First-principles data

Task: estimate the r2SCAN+rVV10 result for CaAgBi [#194].
Answer: mass density 7.40 g/cm3, energy relative to competing phases 44 meV/atom, atomisation energy per atom 3.25 eV per atom and total density of states (TDOS) at EF 0.04 per eV per atom